First-principles data

Task: estimate the r2SCAN meta-GGA result for tetragonal TiPbN2 [P4/nmm, tetragonal] (-3.6% biaxial strain in the (100) plane).
Answer: energy difference ΔE with respect to the unstrained lattice 24.62 meV/atom and mean in-plane stress σ∥ (positive = tensile) -8.107 GPa

Q: What does EAM (force field) give for tetragonal Ni2Pt3Fe5 [P4/mmm, tetragonal] (-4.5% biaxial strain in the (100) plane, other dimensions held)?
A: The energy difference ΔE with respect to the unstrained lattice is 66.90 meV/atom and the mean in-plane stress σ∥ (positive = tensile) is -21.67 GPa.

Task: estimate the MACE-MPA-0+D3(BJ) (machine-learned potential) result for NiBrI [R3m] (+3% biaxial strain in the (0001) plane).
Answer: energy difference ΔE with respect to the unstrained lattice 12.22 meV/atom and mean in-plane stress σ∥ (positive = tensile) 2.366 GPa

Q: What does EAM (force field) give for TaW2Mo2 [C2/m] (+1.6% biaxial strain in the (001) plane, other dimensions held)?
A: The energy difference ΔE with respect to the unstrained lattice is 15.28 meV/atom and the mean in-plane stress σ∥ (positive = tensile) is 9.154 GPa.

Task: estimate the DFT (PBEsol) result for Cu2ZnSnS4 [I-42m] (-0.8% uniaxial strain along [001]).
Answer: energy difference ΔE with respect to the unstrained lattice 0.224 meV/atom and tension-positive uniaxial stress -0.420 GPa

Q: What does PET-OMat-S (machine-learned potential) give for trigonal Sn2CuCoNb2 [P3m1, trigonal] (+4.5% uniaxial strain along [1-100], other dimensions held)?
A: The energy difference ΔE with respect to the unstrained lattice is 20.47 meV/atom and the tension-positive uniaxial stress is 7.887 GPa.

Task: estimate the rigid-ion Morse (force field) result for tetragonal ordered Ba0.5Sr0.5TiO3 [P4/mmm, tetragonal] (-1.2% biaxial strain in the (100) plane).
Answer: energy difference ΔE with respect to the unstrained lattice 2.629 meV/atom and mean in-plane stress σ∥ (positive = tensile) -2.875 GPa

Q: What does DFT (PBE) give for tetragonal ordered HgSe0.5Te0.5 [P-4m2, tetragonal] (+5.4% shear strain between [110] and [001])?
A: The energy difference ΔE with respect to the unstrained lattice is 5.425 meV/atom and the σ_shear is 0.970 GPa.